Calculated properties

At the DFT (r2SCAN) level, monoclinic Ba<sub>3</sub>Sn<sub>4</sub>Ge<sub>2</sub> (space group C2/m) shows an imaginary part of the interband dielectric function at 0.5 eV of 15, an imaginary part of the interband dielectric function at 0.75 eV of 11, an imaginary part of the interband dielectric function at 1 eV of 12, an imaginary part of the interband dielectric function at 1.25 eV of 11, an imaginary part of the interband dielectric function at 1.5 eV of 16 and an imaginary part of the interband dielectric function at 2 eV of 18.

At the r²SCAN+rVV10 level, monoclinic PdZr<sub>2</sub>Se<sub>6</sub> (space group C2/m) shows an imaginary part of the interband dielectric function at 3 eV of 8.7 and an imaginary part of the interband dielectric function at 5 eV of 9.3.

According to DFT (r2SCAN), orthorhombic YRh<sub>2</sub>Ga<sub>5</sub> (space group Immm) has an imaginary part of the interband dielectric function at 0.5 eV of 60, an imaginary part of the interband dielectric function at 0.75 eV of 37, an imaginary part of the interband dielectric function at 1 eV of 35, an imaginary part of the interband dielectric function at 1.25 eV of 28, an imaginary part of the interband dielectric function at 1.5 eV of 24 and an imaginary part of the interband dielectric function at 2 eV of 18.

At the DFT (r2SCAN) level, Gd2ThMg (space group P4/mmm) shows an imaginary part of the interband dielectric function at 0.5 eV of 96, an imaginary part of the interband dielectric function at 0.75 eV of 82, an imaginary part of the interband dielectric function at 1 eV of 52, an imaginary part of the interband dielectric function at 1.25 eV of 36, an imaginary part of the interband dielectric function at 1.5 eV of 29 and an imaginary part of the interband dielectric function at 2 eV of 23.